am-Al2O3 with a surface OH concentration of 7.2 per nm², C atom (in a molecule with no bond to the surface; bonded to H, 2 C and Ru; C-C 1.41 to 1.42 Å, C-Ru 2.25 Å; one of 6 alike) of intact adsorbed (benzene)(1,3-cyclohexadiene)ruthenium, coverage 0.90 per nm² by r²SCAN on r²SCAN+rVV10 geometries (remark: one small patch, and a learned potential made the glass; the surface is metastable, as it has a lower form) -> net Bader charge of the carbon atom in the ground state -0.12 e, q_Bader(C) with the core hole (hole charge included) -1.26 e, Bader electrons gained by the adsorbate upon core-hole creation (overestimates the charge transfer) 0.06, initial-state ΔBE(C 1s) range across like atoms (max − min) 0.19 eV
layered hexagonal (held flat) Zn0.67Mg0.33O with Be on 4.17% of the cation sites, stress-free, one quasi-random Zn30Mg16Be2O48 cell by DFT (PBEsol) (remark: not checked against measurements) -> a 3.410 Å, c-axis length 4.387 Å
amorphous Ga-Zn oxide (Ga:Zn = 5:1), Zn atom (neighbours O at 1.92, 2.00, 2.04 and 2.12 Å; nearest metal Ga at 3.08 Å; 2.84 Å from the defect) at interstitial H (charge +1; as a hydroxyl; nearest metals Ga at 2.3 Å, Zn at 2.4 Å, Zn at 2.8 Å, Ga at 3.0 Å and Ga at 3.3 Å) by LAK on r²SCAN geometries (remark: such values missed their lab check; a learned potential made the glass) -> nuclear quadrupole coupling constant C_Q of ⁶⁷Zn -25.9 MHz, quadrupolar asymmetry 0.76
gaseous CuCl(PMe3), name: chloro(trimethylphosphine)copper by binary-encounter-Bethe (BEB) theory on G0W0 levels//ωB97X-D3(BJ) (remark: not checked against measurements) -> Maxwellian electron-impact ionization rate coefficient at T_e = 2 eV 5.9e-16 m³/s, Maxwellian electron-impact ionization rate coefficient at T_e = 3 eV 4.3e-15 m³/s, Maxwellian electron-impact ionization rate coefficient at T_e = 5 eV 2.6e-14 m³/s, Maxwellian electron-impact ionization rate coefficient at T_e = 10 eV 1.3e-13 m³/s
wurtzite GaN (P63mc), Mn on Ga's site next to interstitial Li, in its lowest form at each charge by HSE06 hybrid DFT (remark: the pair may not be bound; not checked against measurements) -> relaxation volume (charge state +2, electron reservoir at the VBM) 5.4 Å^3, relaxation volume (charge state +2, electron reservoir at the CBM) 17.6 Å^3, strain derivative of the defect formation energy, dE_f/dε, for biaxial tension in the (001) plane, q = +2, E_F at the VBM -184 meV/%, minimum ∂E_form/∂ε over orientations, uniaxial tension along [100] with lateral relaxation, charge state +2, Fermi level at E_v -78 meV/%, upper limit over orientations of the formation energy vs. tensile strain slope, uniaxial stress along [100], charge +2, Fermi energy at the valence band edge -32 meV/%
amorphous InGaZnO_x (In/Ga/Zn molar ratio 3/1/1), O atom (bonded to 2 In and 1 Zn; to 3 In and 1 Zn without the defect; 2.23 Å from the defect) at an O vacancy (charge +2; the missing O was bonded to 3 In; nearest metals In at 2.4 Å, In at 2.5 Å, In at 3.0 Å, Zn at 3.1 Å and In at 3.2 Å) by r2SCAN meta-GGA (remark: not checked against measurements; a learned potential made the glass; without the cell's charged background, about 0.2 eV higher per unit of positive charge; with the core hole its sign may differ) -> initial-state chemical shift of the O 1s binding energy from its mean in the defect-free film 0.11 eV, ΔE_B(O 1s, initial state) with respect to the same site in the defect-free cell 0.36 eV
the gas-phase dissociative ionization e⁻ + ReO2Cl3 → ReOCl3 + O⁺ + 2 e⁻ by CCSD(T)//ωB97X-D3(BJ) (remark: not checked against measurements; some of this molecule's thresholds have a large triples correction) -> 0 K thermochemical limit for the reaction 18.17 eV
single adsorbed platinum atom on (111)-oriented gold strained 1.5% in biaxial tension by transition-state theory on PBEsol with r²SCAN+rVV10's prefactor (remark: not checked against measurements) -> hop frequency per pathway in the easiest direction at 25 °C 9.5e+08 s⁻¹, hop frequency per pathway in the easiest direction at 100 °C 4.6e+09 s⁻¹, hop frequency per pathway in the easiest direction at 250 °C 2.7e+10 s⁻¹, hop frequency per pathway in the easiest direction at 400 °C 7.4e+10 s⁻¹
monoclinic ZrO2 (P21/c), complex formed by a N-on-O substitution and an Al-on-Zr substitution, charge -1, spin 1/2, on the O site with 3 Zr at a mean 2.09 Å, about C1 symmetry, nucleus: Zr with 6 O at 2.05 to 2.31 Å and 1 N at 2.22 Å, 2.22 Å from the atom with the most spin by PBEsol on HSE06 geometries (remark: this charge is never the stable one) -> ⁹¹Zr nuclear quadrupole coupling constant (NQCC) -24.1 MHz, spin-up minus spin-down electron count in the atom's Voronoi cell -0.006 electrons
unsupported 6-cation-layer HfO2 (101) slab cleaved from the tetragonal P42/nmc phase, indexed on a 3.6 × 3.6 × 5.2 Å cell, bare, doped with 2 Lu for Hf and 1 O vacancy per 45 Å² cell, dopants in the middle layers by PBEsol on r²SCAN+rVV10 geometries (remark: not checked against measurements; includes the doped film's leaving its phase) -> solution energy of Lu taking up bixbyite Lu2O3 and giving off monoclinic HfO2 -0.481 eV per Lu, magnitude of the change in the vacuum-level step ΔE_vac due to doping 0.94 eV
amorphous InGaZnO_x (In/Ga/Zn molar ratio 2/3/1), Ga atom (bonded to 4 O at 1.84 to 1.90 Å), defect-free, quenched sample 7 by r2SCAN meta-GGA (remark: such values missed their lab check; a learned potential made the glass) -> ⁷¹Ga C_Q -16.9 MHz, quadrupolar asymmetry 0.87
HCOOH* → CHOH* + O* on acac-precovered Ir(111) (1.9 acac/nm²), 1.61 nm² cell, acac: acetylacetonate by optB88-vdW//rev-vdW-DF2 (remark: the same calculation in rev-vdW-DF2 missed its lab check on clean surfaces' barriers) -> activation energy from the adsorbed reactant 0.96 eV, reverse activation barrier from the separately adsorbed products 0.73 eV
Sb_5/1T-SnS2 (monolayer), lowest form found, unreacted with the surface by r²SCAN+rVV10 (remark: this method missed its lab check) -> E_b/n relative to isolated adatoms (positive = attractive) 1.55 eV, reaction energy for cluster(N) → cluster(N−1) + isolated adatom, all adsorbed 1.36 eV, mean adsorption energy per atom relative to free atoms (positive = exothermic) 2.34 eV, E_3 + E_2 − E_N (adsorbed clusters, N the total number of atoms) 2.40 eV
amorphous HfO2 film on amorphous Al2O3, O atom (bonded to 4 Hf at 2.11 to 2.53 Å; 4.5 Å from the defect's centre; 3.4 Å into the amorphous HfO2 from the other interface) at an O vacancy (charge +2; 4.1 Å into the amorphous HfO2 from the interface) in a stack by PBEsol ΔSCF on HSE06 geometries (remark: atoms' shifts narrowly missed their lab check; one small model of the interface) -> O 1s CLS vs. the same atom with the defect absent 0.31 eV, O 1s ΔBE, initial-state part (with defect minus without, same atom) 0.39 eV, screening part of the defect-induced O 1s core-level shift (same atom, with vs. without the defect) -0.08 eV
clean Ti(0001) surface, O atom (in C6H5CoO; bonded to C, and to 3 Ti of the surface) of the adsorbed product of the step CoCp(CO)2 → Co(C5H5)(CO)* + CO*, coverage 0.84 per nm² by r²SCAN ΔSCF on r²SCAN+rVV10 geometries (remark: not checked against measurements; the product may have lower forms) -> ΔE_B(O 1s) + Φ(adsorbate-free surface), relative to gaseous (C5H5)Co(CO)2, O bonded to C -2.32 eV, initial-state part of the O 1s shift (relative to O bonded to C in gaseous CoCp(CO)2, after adding the adsorbate-free surface's work function) 0.80 eV, final-state (screening) part of the O 1s shift (relative to O bonded to C in gaseous CoCp(CO)2, after adding the adsorbate-free surface's work function) -3.12 eV
SiH3Br on (110)-oriented tetragonal MoSi2 with a mixed Mo/Si terminating layer by RPBE//rev-vdW-DF2 (remark: the same calculation in rev-vdW-DF2 missed its lab check) -> adsorption energy (negative values indicate binding) -0.87 eV, E_form (ref. SiH4(g), HBr(g), H2(g)) -1.55 eV
adjacent Nb_Mo–O_Te complex in free-standing monolayer 2H-MoTe2 by r²SCAN+rVV10 (remark: not checked against measurements) -> formation energy when neutral (from bcc Nb, O2 gas, bcc Mo and solid Te) -2.79 eV
Ti2AlC (P63/mmc), migration of the He interstitial, at the highest saddle for diffusion within the (001) plane, He next to 1 Ti and 2 Al by r2SCAN meta-GGA -> He Bader charge -0.19 e, V_Bader(He) 5.1 Å^3
diamond(100)-(2×1), with one H on each dimer atom, etch step (*C)2(*CH)CH + HF(g) → (*C)2CHF + *CH2 (HF breaking the C-C dimer bond), 1.01 nm² cell by r²SCAN+rVV10 -> change Δp in the outward component of the cell's electric dipole moment from the starting surface to the activated complex -0.84 e Å, Δμ_⊥ per cell (initial surface → adsorbed products, outward positive) -0.16 e Å
cubic GaAs, complex formed by a S-on-As substitution and an O-on-As substitution, charge +1, spin 1/2, about Cs symmetry, nucleus: Ga with 2 As at 2.48 Å and 1 S at 2.50 Å, with the most spin by HSE06 hybrid DFT (remark: this charge is never the stable one; the isotropic part lacks core polarization) -> A_iso(⁶⁹Ga) 2602 MHz, b(⁶⁹Ga) (axial hf term, A∥ = a + 2b) 75.6 MHz
an O vacancy near the interface of amorphous ZrO2 on amorphous SiO2, 5.7 Å into the amorphous ZrO2 from interface 2, at a site bonded to 3 Zr by TASK (remark: one site in one model; the glass itself may hold the carrier; the same calculation in HSE06 missed its lab check) -> (0/-1) charge transition level above the VBM of amorphous ZrO2 4.18 eV, (-1/-2) charge transition level above the VBM of amorphous ZrO2 4.20 eV
the reaction H2* → 2 H* on Ru(0001) precovered with 3.9 C2H5 per nm², 1.02 nm² cell by rev-vdW-DF2 (remark: this method missed its lab check on clean surfaces' barriers; any barrier to entering the layer is left out) -> E_TS relative to the gas-phase reactant -0.24 eV
ZrO2 + 6.25 at.% Y + 6.25 at.% Nb (cation basis), orthorhombic Pbca, antipolar, clamped to the polar phase's (001) plane at +2% biaxial strain, in its own lowest orientation, one quasi-random Zr28Y2Nb2O64 cell by r²SCAN+rVV10 (remark: not checked against measurements) -> relative energy (polar Pca2_1 film = 0) -16.0 meV per formula unit
As2Se3 (C2/m), I-on-Se substitution, on the 4i site with 3 As neighbours at a mean 2.58 Å by r²SCAN+rVV10 -> nearest-neighbour I–As distance, charge state +1 2.87 Å, iodine displacement from the lattice site in the +1 charge state 0.28 Å, nearest-neighbour I–As distance, charge state -1 2.90 Å, iodine displacement from the lattice site in the -1 charge state 0.32 Å